Computed values

compound & space group & case & theory & remark & result \\
\hline
InMe3 adsorbed on amorphous Ta2O5 with 4.7 OH per nm² & - & molecularly adsorbed at 0.79 per nm² & r2SCAN+rVV10 & partly dissociated, with a bond stretched by over 18%; distant slab atoms move, so it may depend on the cell's size; one small patch, and a learned potential made the glass; the surface is metastable, as it has a lower form & Bader charge on the adsorbate (net, positive for electron loss) 0.20 e; adsorption-induced vacuum level shift -0.11 eV \\
4H-SiC & - & lanthanum-on-carbon substitution, 4H polytype, off-center La on the hexagonal C site, charge state +3, free-carrier scattering neglected, directionally averaged & HSE06 (partly with r2SCAN force constants) + T-matrix and Boltzmann transport & the same calculation in r2SCAN missed its lab check on dopants that give free carriers; the defect's scattering is probably a little low; from a small supercell, whose images affect the defect strongly & threshold defect concentration (10% decrease in lattice thermal conductivity κ$_{lat}$, 300 K) 1e+18 cm⁻³; threshold defect concentration (50% decrease in lattice thermal conductivity κ$_{lat}$, 300 K) 1.6e+19 cm⁻³ \\
monoclinic HfO$_{2}$ & P2$_{1}$/c & niobium-on-hafnium substitution, in the q = +1 charge state & HSE06 (partly with r2SCAN force constants) + T-matrix & not checked against measurements; the defect's scattering is probably a little low; a charged defect's resonance can depend on the cell's size; the host's anharmonic force constants fit less well than usual & minimum resonant phonon-scattering frequency, sharp or broad, from the phase shifts δ(ω) 6.4 THz \\
Zn_3/TiN(100) (clean surface) & - & lowest-energy structure found, unreacted with the surface & RPBE & the same calculation in r2SCAN+rVV10 missed its lab check & formation energy per metal atom (reference: bulk metal) 0.62 eV; mean adsorption energy per atom relative to free atoms (positive = exothermic) 0.12 eV \\
α-cristobalite SiO2(101) with 4.9 single silanols per nm² & - & reaction O-AlEt2* + N2H4 → O-AlEt(NHNH2)* + C2H6 (co-reactant's ligand exchange; following O-H* + AlEt3 → O-AlEt2* + C2H6; the grafted Al is bonded to one O and one OH of the surface), 1.63 nm² cell & transition-state theory on HSE06-D3(BJ)//r2SCAN+rVV10 with a ωB97M-V cluster correction & r2SCAN+rVV10 missed its lab check on barriers & decadic logarithm of the unimolecular rate constant (s⁻¹) for reaction of the adsorbed complex at 100 °C 0.4; decadic logarithm of the unimolecular rate constant (s⁻¹) for reaction of the adsorbed complex at 200 °C 3.0; decadic logarithm of the unimolecular rate constant (s⁻¹) for reaction of the adsorbed complex at 300 °C 4.6; decadic logarithm of the unimolecular rate constant (s⁻¹) for reaction of the adsorbed complex at 400 °C 5.7 \\
amorphous oxide with a metal composition of In:Ga:Zn = 1:3:2 & - & O atom (of those within 4 Å) whose 1s level changes most at an O vacancy (charge +2) & r2SCAN with a full core hole & such values missed their lab check; a learned potential made the glass; some sites include a lasting rearrangement of the glass & chemical shift of the O K-edge NEXAFS onset from the same atom's defect-free value, mean across the 5 sites with 1 In and 2 Ga in the first coordination shell -0.28 eV; mean O K-edge threshold shift with respect to the defect-free structure at the same site, 6 sites bonded to 1 In, 2 Ga and 1 Zn 0.24 eV; mean O K-edge threshold shift with respect to the defect-free structure at the same site, 3 sites bonded to 1 In, 1 Ga and 1 Zn -0.73 eV; mean O K-edge threshold shift with respect to the defect-free structure at the same site, 3 sites bonded to 1 In, 1 Ga and 2 Zn 0.03 eV \\
α-Ga2O3 (R-3c) with Ce on 1.56% of the Ga sites (6.5×10²⁰ cm⁻³) & - & periodic array of neutral dopants, at the undoped r2SCAN lattice, no spin-orbit coupling & LAK on r2SCAN geometries & not checked against measurements; dopant states pin the Fermi level, so the carrier count is an estimate & impurity scattering potential for electrons (rms matrix element times cell volume) at q = 0.59 Å⁻¹ and 1.04 eV from the conduction band edge 36 eV Å³ \\
hydroxylated anatase TiO$_{2}$(001) (4.7 terminal OH nm⁻²) & - & reaction O-Ti(OtBu)3* + H2O → O-Ti(OH)(OtBu)2* + tBuOH (co-reactant's ligand exchange; following O-H* + Ti(OtBu)4 → O-Ti(OtBu)3* + tBuOH; the grafted Ti is bonded to one O and one OH of the surface), 1.28 nm² surface cell & transition-state theory on ωB97M-V//r2SCAN+rVV10 & r2SCAN+rVV10 missed its lab check on barriers; the products lie above the transition state & log k (base 10, s⁻¹) referenced to the adsorbed state, T = 300 °C 9.3; log k (base 10, s⁻¹) referenced to the adsorbed state, T = 400 °C 9.8 \\
gas-phase SiH$_{2}$I$_{2}$···AlI$_{3}$ adduct formed prior to ligand exchange to SiHI$_{3}$ and AlHI$_{2}$ & - & total electron spin 0 & ωB97X-D3(BJ) & - & d(Si–H) for the bond broken by the reaction 1.47 Å; Mayer bond order of the Si–H bond broken in the reaction 0.93; d(Al–I) for the bond broken by the reaction 2.47 Å; Mayer bond order of the Al–I bond broken in the reaction 1.13; Si–I separation for the bond created by the reaction 3.70 Å; Si-I Mayer bond order (bond formed by the reaction) 0.07 \\
amorphous ternary oxide containing indium and gallium in a mole ratio of 1 to 2 & - & O atom (bonded to 3 Ga; 3.32 Å from the defect) at an O vacancy (charge 0; the missing O was bonded to 1 In and 3 Ga; nearest metals Ga at 1.6 Å, Ga at 1.7 Å, Ga at 2.3 Å, In at 2.7 Å and Ga at 3.2 Å) & HSE06 on r2SCAN geometries & such values missed their lab check; a learned potential made the glass & ¹⁷O quadrupolar coupling constant C_Q 6.52 MHz \\
zinc-blende GaAs & F-43m & complex formed by a gallium-on-arsenic antisite defect and an arsenic-on-gallium antisite defect, S = 1/2 center, net charge -1, symmetry ~C3v & HSE & this charge is never the stable one & total spin population on the As atoms 0.75 electrons; total spin population on the Ga atoms 0.25 electrons \\
the reaction SiBr3I* → SiBr3* + I* on Si-terminated Mo5Si3(110) & - & - & harmonic transition-state theory on RPBE//rev-vdW-DF2 & DFT didn't follow the whole path & log10 of the reverse rate constant in s⁻¹ at 300 °C, per site at unit coverages 1.9; log10 γ at 300 °C, γ = reaction probability per gas-surface collision -9.6 \\
the reaction ScI3* → ScI2* + I* on Al/Sc-terminated Al3Sc(111) precovered with 3.4 CH3CH(CH2)CH3 per nm² & - & 1.16 nm² cell & harmonic transition-state theory on r2SCAN+rVV10//rev-vdW-DF2 & the same calculation in rev-vdW-DF2 missed its lab check on clean surfaces' barriers; the barrier may be too high, as the path starts above the reactants' lowest state; the saddle has no imaginary mode on a rigid slab; the layer rearranges into a higher form than its reference, and a lower one may exist; any barrier to entering the layer is left out; may be too fast, as any rise to the separated fragments isn't counted & log10(reaction probability per collision from the gas) at 300 °C, site blocking by the layer ignored -0.1 \\
amorphous oxide with a metal composition of In:Ga:Zn = 1:2:1 & - & O atom (bonded to 3 Ga at 1.82 to 1.98 Å), sample 8, generated by quenching, no defect introduced & r2SCAN with semicore states & such values missed their lab check; a learned potential made the glass & ¹⁷O quadrupolar coupling constant C_Q -2.77 MHz \\
α-AlF$_{3}$(01-12) with an added AlF$_{3}$ monomer & - & reaction Al* + THF(g) → Al(THF)* at the added Al atom (originally bonded to 5 F), 1.92 nm² surface cell & rev-vdW-DF2//r2SCAN+rVV10 & not checked against measurements; a state may be metastable & energy change on ligand uptake -1.05 eV \\
aqueous cleavage of the Si-O bond of SiF-O at a corner of the prism Si6O9, on the edge between its two triangles, whose other corners bear H (a cluster model of SiO2) by HF with H3O⁺ & - & 3 more waters included explicitly, 1 mol dm⁻³ etchant with its components already associated, proceeds associatively & PBE0-D3(BJ)/SMD//B3LYP-D4 & this method missed its lab check; the change with temperature is unreliable & log10 of the pseudo-first-order Eyring rate constant per bond in s⁻¹ at 80 °C and 1 mol/L preassociated etchant 1.1 \\
the reaction (CH3)2NNH2* → CH3N(CH2)NH2* + H* on Rh(111) precovered with 7.9 NH per nm² & - & 1.01 nm² cell & r2SCAN+rVV10//rev-vdW-DF2 & the same calculation in rev-vdW-DF2 missed its lab check on clean surfaces' barriers; the barrier may be too high, as the path starts above the reactants' lowest state; the slab's lower magnetic state isn't used; it binds differently on the clean surface & E$_{TS}$(covered) − E$_{TS}$(clean), both relative to the gas phase 1.79 eV \\
HI* → H* + I* on RhAl(110) (Al/Rh-terminated) with 7.9 P/nm² preadsorbed & - & surface cell area 1.01 nm² & harmonic transition-state theory on r2SCAN+rVV10//rev-vdW-DF2 & the same calculation in rev-vdW-DF2 missed its lab check on clean surfaces' barriers; the surface itself rearranges; the layer rearranges into a lower form than its reference; the layer has a lower arrangement that the search missed; the search may have missed a lower arrangement of the layer; the products may have a lower form, or attract; no saddle, as the path falls straight to the products; may be too fast, as any rise to the separated fragments isn't counted; a reactant or product has no intact minimum & log10 of the reverse rate constant in s⁻¹ at 300 °C, per site at unit coverages 9.6 \\
GaN(0001) at θ(F) = 0.75 ML with respect to top-layer Ga & - & ligand transfer F* + AlCl(CH3)2 → CH3* + AlFCl(CH3), which hands CH3 to a top Ga atom (originally bonded to 3 N and 3 F), 1.40 nm² surface cell & transition-state theory on ωB97M-V//r2SCAN+rVV10 & r2SCAN+rVV10 missed its lab check on barriers; a barrierless path may exist; a bond has opened before the start, over an unknown barrier; other bonds change too; the polar slab has an unscreened field; the products lie above the transition state & common logarithm of the elementary-step rate constant in s⁻¹ at 150 °C, referenced to the adsorbed state 10.7; common logarithm of the elementary-step rate constant in s⁻¹ at 250 °C, referenced to the adsorbed state 11.1; common logarithm of the elementary-step rate constant in s⁻¹ at 350 °C, referenced to the adsorbed state 11.3 \\
amorphous ternary oxide containing gallium and zinc in a mole ratio of 1 to 1 & - & O atom (bonded to 1 Ga and 2 Zn; 3.73 Å from the defect) at interstitial H (charge -1; as a hydroxyl; nearest metals Zn at 2.4 Å, Ga at 2.5 Å, Ga at 2.6 Å, Zn at 2.6 Å and Ga at 2.9 Å) & LAK on r2SCAN geometries & such values missed their lab check; a learned potential made the glass; metals trap two of the electrons & ¹⁷O quadrupolar coupling constant C_Q 4.69 MHz \\
monoclinic ZrO2 & P21/c & Pb on Zr's site, net spin 0 μB at charge 0 and 1 μB at charge -1 & HISS & one charge is never the lowest (negative U); such values missed their lab check & vertical emission energy for radiative electron capture at charge state 0 0.96 eV; vertical optical ionization energy, electron to the conduction band, initial charge state -1 3.52 eV \\
cubic CuI (copper iodide) & F-43m & pure shear stress on the (111) plane in the [1-10] direction & r²SCAN & - & normal strain ε$_{n}$ across the shear plane at γ = 1.4% 0.0 %; normal strain ε$_{n}$ across the shear plane at γ = 3.5% 0.0 %; normal strain ε$_{n}$ across the shear plane at γ = 7% 0.0 %; normal strain ε$_{n}$ across the shear plane at γ = 10.5% -0.1 %; normal strain ε$_{n}$ across the shear plane at γ = 14% -0.1 %; normal strain ε$_{n}$ across the shear plane at γ = 17.5% -0.2 % \\
the reaction SiHCl3* → SiHCl2* + Cl* on Co/Si-terminated CoSi(100) precovered with 8.5 Cl per nm² & - & 1.17 nm² cell & r2SCAN+rVV10//rev-vdW-DF2 & not checked against measurements; the surface itself rearranges; the layer rearranges into a higher form than its reference, and a lower one may exist; the energy of spin polarization is rev-vdW-DF2's; the slab's lower magnetic state isn't used & Δ$_{r}$E for separately adsorbed species 2.22 eV \\
orthorhombic TiSi$_{2}$ (titanium silicide) & Cmcm & V_Si–Br complex, lowest-energy Si site, Br coordinated by 4 Ti and 8 Si & r²SCAN & - & Br vibrational energy ħω (lowest of three modes, frozen host lattice) 18 meV; Br vibrational energy ħω (middle of three modes, frozen host lattice) 21 meV; vibrational quantum hν of Br in a rigid host (stiffest of three modes) 21 meV \\
initially bare W(110), after adsorbing 14.2 Br per nm² & - & reaction 1/2 Br2(g) → Br(surface), 0.85 nm² cell & r2SCAN+rVV10 & this method missed its lab check; a rebuilt layer, which a real surface needn't reach & mean differential reaction energy over the range from zero to this coverage -1.66 eV; mean energy of reaction for raising the coverage from 10.6 per nm² to this value -0.18 eV \\
amorphous In-Ga-Zn oxide (In:Ga:Zn = 1:1:2) & - & Zn atom (bonded to 4 O; 2.57 Å from the defect) at interstitial H (charge -1; as H on metal; nearest metals Ga at 1.6 Å, In at 2.2 Å, Zn at 2.6 Å, Zn at 2.7 Å and Ga at 3.6 Å) & r²SCAN & not checked against measurements; a learned potential made the glass; usually not the lowest form at this charge; includes a lasting rearrangement of the glass; without the cell's charged background, about 0.2 eV higher per unit of positive charge; with the core hole its sign may differ & initial-state Zn 1s binding energy relative to the average for zinc in the defect-free film 0.01 eV; ΔE$_{B}$(Zn 1s, initial state) with respect to the same site in the defect-free cell 0.18 eV \\
amorphous ternary oxide containing gallium and zinc in a mole ratio of 5 to 1 & - & O atom (bonded to 2 Ga and 1 Zn; 3.60 Å from the defect) at an O vacancy holding two H (charge +2; as one H on metal and a hydroxyl; the missing O was bonded to 3 Ga; nearest metals Ga at 1.6 Å, Ga at 2.6 Å, Ga at 3.0 Å, Ga at 3.3 Å and Ga at 3.3 Å) & HSE06 on r2SCAN geometries & such values missed their lab check; a learned potential made the glass; the sign means little, as η is near 1 & ¹⁷O quadrupolar coupling constant C_Q 4.55 MHz \\
tetragonal Ti-Al compound TiAl$_{3}$ & I4/mmm & diffusion of interstitial sulfur & PBEsol on rescaled r2SCAN geometries & not checked against measurements & migration barrier for 3D diffusion without ZPE correction 1.18 eV; 3D diffusion barrier with r2SCAN zero-point correction 1.15 eV \\
beta-Si3N4 & P63/m & Hf on Si's site next to a vacancy of N, on the N site with 3 Si neighbours at a mean 1.73 Å, net spin 0 μB at charge -1 and 1 μB at charge -2, in a metastable form at charge -2 & r²SCAN & - & configuration-coordinate difference ΔQ between the q = -1 and q = -2 equilibrium geometries 1.33 amu^½ Å; maximum atomic displacement between charge states -1 and -2 0.08 Å \\
diamond-cubic Ge & Fd-3m & substitutional magnesium atom, at the measured lattice, charge -1, spin 1/2, about Cs symmetry, nucleus: Ge with 4 Ge at 2.45 Å, 3.89 Å from the atom with the most spin & PBEsol on HSE06 geometries & not fully relaxed; probably depends on the cell's size; sensitive to the k-mesh & net unpaired spin inside the atomic Voronoi polyhedron 0.021 electrons \\
gas-phase abstraction Ru(Me-amd)2(CO)2 + OH → Ru(CH3NC(CH3)NCH2)(Me-amd)(CO)2 + H2O & - & Me-amd: N,N'-dimethylacetamidinate & collision theory for hard spheres 5 Å across & not checked against measurements; no saddle was found, and the real rate may be far lower & common logarithm of an upper bound on the second-order rate coefficient in cm³ molecule⁻¹ s⁻¹ at 100 °C in the infinite-pressure limit -9.3; common logarithm of an upper bound on the second-order rate coefficient in cm³ molecule⁻¹ s⁻¹ at 200 °C in the infinite-pressure limit -9.2; common logarithm of an upper bound on the second-order rate coefficient in cm³ molecule⁻¹ s⁻¹ at 300 °C in the infinite-pressure limit -9.2; common logarithm of an upper bound on the second-order rate coefficient in cm³ molecule⁻¹ s⁻¹ at 400 °C in the infinite-pressure limit -9.1 \\
hexagonal MoP (molybdenum phosphide) & P-6m2 & lithium-on-molybdenum substitution & PBEsol on r2SCAN geometries & not checked against measurements & defect formation energy of dissolved Li, chemical potentials fixed by bulk Li and bulk Mo 1.24 eV \\